With DD-PBE0 on HSE06 geometries, we obtain for the Mg–vacancy complex (Mg$_{Si}$–V$_{C}$) in 4H-SiC (4H polytype, charge -1, spin 1/2, on the hexagonal site of C and the quasi-cubic site of Si, about Cs symmetry, nucleus: C with 4 Si at 1.88 to 1.91 Å, 1.88 Å from the atom with the most spin) a ¹³C Fermi contact term a of 16.9 MHz, an anisotropic ¹³C HFC A$_{aniso}$ (A∥ = A$_{iso}$ + 2A_aniso) of 4.78 MHz and a Voronoi spin population of the atom of 0.050 electrons.